With ωB97M-V/C-PCM//B3LYP-D4, we obtain for the aqueous cleavage of the Si-O bond of Si(OH)-O at a corner of the prism Si6O9, on the edge between its two triangles, whose other corners bear H (a cluster model of SiO2) by HF with H3O⁺ (microsolvated by 3 additional H2O, c(preassociated etchant) = 1 mol/L, associative path) (remark: this method missed its lab check) a Gibbs free energy of the reactant complex relative to the separated reactants at 25 °C of 39.3 kJ mol⁻¹, a Gibbs free energy of the first transition state (Si-F bond formation and H transfer) relative to the separated reactants at 25 °C of 71.6 kJ mol⁻¹, a ΔG(separated reactants → intermediate adduct) at 25 °C of 64.9 kJ mol⁻¹, a free energy of the second transition state (Si–O bond breaking and hydrogen transfer) with respect to the isolated reactants at 25 °C of 75.4 kJ mol⁻¹ and a product-complex free energy at 25 °C, referenced to the free reactants of 25.0 kJ mol⁻¹.
Calculations on carbon atoms randomly occupying nitrogen lattice sites in tantalum mononitride (space group P-6m2, #187) (2.9 defects per 100 lattice sites, i.e. 6% of the N sublattice) with GGA-PBEsol yield an RMS atomic displacement from lattice sites of 0.01 Å and a largest principal strain against the perfect crystal at equal volume (in any cell, uncertain by up to 2 points) of 0.2 %.
Calculations on a 5-layer stack of MoS2 in AbA BcB CbC BaB AbA stacking (anion positions in capital letters, lowest atomic plane first) with rev-vdW-DF2 (remark: not checked against measurements) yield a site-averaged electrostatic potential difference φ_2 − φ_1 (layers indexed bottom to top) of -53.1 mV, a site-averaged electrostatic potential difference φ_3 − φ_2 (layers indexed bottom to top) of -1.2 mV, a site-averaged electrostatic potential difference φ_4 − φ_3 (layers indexed bottom to top) of -61.9 mV and a site-averaged electrostatic potential difference φ_5 − φ_4 (layers indexed bottom to top) of -10.3 mV.
Calculations on an O atom (bonded to 3 Ga; 3.00 Å from the defect) at an O vacancy holding two H (charge +2; as one H on metal and a hydroxyl; the missing O was bonded to 1 In, 2 Ga and 1 Zn; nearest metals Zn at 1.8 Å, In at 2.0 Å, Ga at 2.4 Å, Ga at 2.8 Å and Ga at 3.2 Å) in amorphous InGaZnO_x (In/Ga/Zn molar ratio 1/2/1) with r²SCAN (remark: not checked against measurements; a learned potential made the glass; includes a lasting rearrangement of the glass; without the cell's charged background, about 0.2 eV higher per unit of positive charge; with the core hole its sign may differ) yield an O 1s XPS binding energy shift (initial-state approximation) referenced to the mean of all O sites in the defect-free film of 0.38 eV and a ΔE<sub>B</sub>(O 1s, initial state) with respect to the same site in the defect-free cell of 0.05 eV.
Calculations on a tungsten atom occupying a germanium lattice site (W<sub>Ge</sub>) in cristobalite-like germanium(IV) selenide (space group I-42d, #122) with r²SCAN+rVV10 with HSE06 band edges (remark: a further charge may be stable) yield a lowest stable charge state of -2 e.
With harmonic transition-state theory on rev-vdW-DF2, we obtain for the reaction cyclo[C(C(C)(CH2))CHCC(C)CHCH]* → CH2C(C)C(CHC)CHCHCC* on Ru(10-11) (remark: this method missed its lab check on barriers) a log10 of the forward rate constant in s⁻¹ at 200 °C of 8.7, a log10 of the forward rate constant in s⁻¹ at 300 °C of 9.5, a log10 of the forward rate constant in s⁻¹ at 400 °C of 10.1 and a common logarithm of the rate constant of the back reaction in s⁻¹ at 300 °C of 6.4.
With scalar-relativistic MP2, we obtain for an isolated pair of neutral Cl and Hf atoms (lowest electronic state found, relative to the separate atoms) (remark: not checked against measurements) a V(r = 0.9 Å) of 202.5 eV.
With harmonic transition-state theory on rev-vdW-DF2, we obtain for the reaction AlH2* → AlH* + H* on Cu(111) (remark: this method missed its lab check on barriers) a log10 of the forward rate constant in s⁻¹ at 200 °C of 12.7, a log10 of the forward rate constant in s⁻¹ at 300 °C of 12.8, a log10 of the forward rate constant in s⁻¹ at 400 °C of 12.8 and a log10(k<sub>rev</sub>/s⁻¹) at 300 °C, per site at unit coverages of 11.4.
Calculations on interstitial Fe in zinc-blende GaAs (space group F-43m) with r²SCAN (remark: a lower state may be missing) yield a number of unpaired electrons in the +2 charge state of 4, a number of unpaired electrons in the +1 charge state of 3, a number of unpaired electrons in the 0 charge state of 2, a local magnetic moment on the Fe atom in charge state +2, within its PAW sphere of 3.12 μB, a local magnetic moment on the Fe atom in charge state +1, within its PAW sphere of 2.78 μB and a local magnetic moment on the Fe atom in charge state 0, within its PAW sphere of 2.21 μB.
Calculations on polar o-Hf<sub>0.5</sub>Zr<sub>0.5</sub>O<sub>2</sub> with 6.25% of the cations replaced by Ge (Hf<sub>15</sub>Zr<sub>15</sub>Ge<sub>2</sub>O<sub>64</sub> SQS (one configuration), (001) film strained biaxially by -1%, collective polarization reversal with role reversal of polar and spacer layers) with r²SCAN+rVV10 yield an average volume per cation in the transition-state structure of 32.96 Å³ and a calculated electronic band gap (at the transition state) of 4.60 eV.
Calculations on a surface Si atom (bonded to 3 Si, and to Hf of the adsorbate; 0.2 Å below the adsorbate-free surface's top heavy atom; one of 2 alike) beside intact adsorbed HfI4 on p(2×2) asymmetric-dimer reconstruction of clean Si(100) (surface concentration Γ = 0.85 nm⁻²) with r²SCAN on r²SCAN+rVV10 geometries yield a Q<sub>Bader</sub> of Si (ground state) of -0.19 e, a Si Bader charge (core-hole state, incl. hole charge) of -1.31 e and a max–min spread in initial-state Si 2p3/2 chemical shifts among like atoms of 0.05 eV.
Calculations on H interstitial in an amorphous Ga-Zn mixed oxide (Ga:Zn = 1:1 by moles of metal) (162-atom supercell, sample 3) with HSE06 (relaxed in HSE06) + transition-state theory with r²SCAN prefactors (remark: a learned potential made the glass; the activation energy is too high, to judge by measurements; the highest saddle's energy is only estimated) yield a log10 D (cm²/s) at 100 °C, E<sub>F</sub> at the CBM, with trapping in charge state -1 of -19.3, a log10 D (cm²/s) at 200 °C, E<sub>F</sub> at the CBM, with trapping in charge state -1 of -15.3, a log10 D (cm²/s) at 300 °C, E<sub>F</sub> at the CBM, with trapping in charge state -1 of -12.7 and a log10 D (cm²/s) at 400 °C, E<sub>F</sub> at the CBM, with trapping in charge state -1 of -10.9.
Calculations on an In atom (neighbours O at 2.09, 2.11, 2.12, 2.13 and 2.32 Å; nearest metal Zn at 2.97 Å; 2.2 Å from the defect) at an O vacancy (charge +1; the missing O was bonded to 2 In, 1 Ga and 1 Zn; nearest metals Ga at 2.1 Å, In at 2.2 Å, In at 2.5 Å, Zn at 2.5 Å and In at 3.5 Å) in amorphous InGaZnO_x (In/Ga/Zn molar ratio 5/1/3) with HSE06 on r²SCAN geometries (remark: a learned potential made the glass; the structure isn't a minimum in HSE06; it may ionize in a larger cell; this form is never the stable one in HSE06) yield a local s spin magnetization inside the PAW sphere of 0.016 electrons, a n<sub>p</sub>↑ − n<sub>p</sub>↓ within the atomic PAW sphere of 0.015 electrons and a d contribution to the atomic spin moment inside the PAW sphere of 0.008 electrons.
Calculations on TiHNF adsorbed on N/Ti-terminated TiN(100) with rev-vdW-DF2 yield a net charge of the adsorbed species by Bader analysis of -0.77 e, a work function shift on adsorption at 1 adsorbate per 1.07 nm² of 0.54 eV and a largest harmonic frequency of the adsorbed species of 1283 cm⁻¹.
Calculations on an O atom (bonded to 2 Ga and 1 Zn at 1.83 to 2.02 Å) in InGaZnO<sub>4</sub> quenched into the amorphous state at 270 K ps⁻¹ (undefected host, quenched structure no. 7) with HSE06 on r²SCAN geometries (remark: such values missed their lab check; a learned potential made the glass) yield an electric quadrupole coupling constant C_Q of the O-17 nucleus of 4.83 MHz.
Calculations on palladium monoselenide (space group P4<sub>2</sub>/m, #84) (DFT-r2SCAN optimised crystal structure) with r²SCAN (remark: its Fermi surface is small, so slight doping could change this greatly; it has a gap, or nearly one, in some functional, so may be no metal) yield a product of bulk resistivity and electron mean free path for current along a, with constant mean free path of 485 ×10⁻¹⁶ Ω m², a ρ₀λ product along c (constant mean free path approximation) of 411 ×10⁻¹⁶ Ω m² and a ρλ (constant λ, from direction-averaged σ) of 457 ×10⁻¹⁶ Ω m².